Computed values

Within TPSS, alpha-nickel monosulfide is found to have a density of states within about 0.2 eV of the Fermi level of 0.648 states/eV per atom and a mean Fermi velocity of 3.364 10⁵ m/s.

Within GGA-PBE, IrAg in P-6m2 (on the lattice of IrCu) is found to have a density of states within about 0.2 eV of the Fermi level of 1.166 states/eV per atom and a mean Fermi velocity of 3.271 10⁵ m/s.

InAlSi in F-43m (keeping the LiAlSi lattice) was studied in DFT-LDA, where its density of states within about 0.2 eV of the Fermi level equals 0.323 states/eV per atom and its mean Fermi velocity equals 9.469 10⁵ m/s.

ZrRu in Pm-3m (keeping the TiRu lattice) was studied in GGA-PBEsol, where its density of states within about 0.2 eV of the Fermi level equals 0.291 states/eV per atom and its mean Fermi velocity equals 8.931 10⁵ m/s.

RhO2 in P42/mnm (on the lattice of IrO2) was studied in GGA-PBE, where its density of states within about 0.2 eV of the Fermi level equals 0.666 states/eV per atom.

Fe2ZrSi2 in I4/mmm was studied in DFT-LDA, where its density of states within about 0.2 eV of the Fermi level equals 0.761 states/eV per atom.

NaPb in P4/mmm was studied in r²SCAN, where its density of states within about 0.2 eV of the Fermi level equals 0.429 states/eV per atom and its mean Fermi velocity equals 11.16 10⁵ m/s.

CaCuSe2 in P4/mmm was studied in PW91 (remark: doubtful), where its density of states within about 0.2 eV of the Fermi level equals 0.297 states/eV per atom.

α-ThSi2-type lanthanum disilicide was studied in GGA-PBE, where its density of states within about 0.2 eV of the Fermi level equals 0.497 states/eV per atom.

Within DFT-LDA, scandium monoselenide in Fm-3m (keeping the LaSe lattice) is found to have a density of states within about 0.2 eV of the Fermi level of 1.040 states/eV per atom, a mean Fermi velocity of 4.199 10⁵ m/s, a Drude plasma energy (mean over directions) of 4.449 eV and a resistivity times mean free path, ρλ (mean over directions) of 11.51 10⁻¹⁶ Ω m².

HfZr2CN2 in P-3m1 (keeping the HfNb2CN2 lattice) was studied in r²SCAN, where its density of states within about 0.2 eV of the Fermi level equals 0.252 states/eV per atom, its Drude plasma energy (mean over directions) equals 7.194 eV, its Drude plasma energy (in the basal plane) equals 7.441 eV, its Drude plasma energy (along c) equals 6.673 eV, its resistivity times mean free path, ρλ (mean over directions) equals 9.075 10⁻¹⁶ Ω m² and its resistivity times mean free path, ρλ (in the basal plane) equals 8.554 10⁻¹⁶ Ω m².

Ti2AlC MAX phase in P6_3/mmc (keeping the Ti2GaC lattice) was studied in GGA-PBEsol, where its density of states within about 0.2 eV of the Fermi level equals 0.325 states/eV per atom.

MoZr3N4 in P-6m2 (keeping the HfZr3N4 lattice) was studied in DFT-LDA, where its density of states within about 0.2 eV of the Fermi level equals 0.566 states/eV per atom.

Within GGA-PBEsol, hcp magnesium metal in P6_3/mmc is found to have a density of states within about 0.2 eV of the Fermi level of 0.412 states/eV per atom, a mean Fermi velocity of 9.920 10⁵ m/s, a Drude plasma energy (mean over directions) of 7.750 eV, a Drude plasma energy (in the basal plane) of 7.605 eV, a Drude plasma energy (along c) of 8.031 eV and a resistivity times mean free path, ρλ (mean over directions) of 9.374 10⁻¹⁶ Ω m².

Cr3Si in Pm-3n was studied in r²SCAN, where its density of states within about 0.2 eV of the Fermi level equals 0.650 states/eV per atom.

Within r²SCAN, ZrTiN2 in P-6m2 is found to have a density of states within about 0.2 eV of the Fermi level of 0.277 states/eV per atom, a mean Fermi velocity of 4.188 10⁵ m/s, a Drude plasma energy (mean over directions) of 4.356 eV, a Drude plasma energy (in the basal plane) of 3.372 eV, a Drude plasma energy (along c) of 5.847 eV and a resistivity times mean free path, ρλ (mean over directions) of 14.66 10⁻¹⁶ Ω m².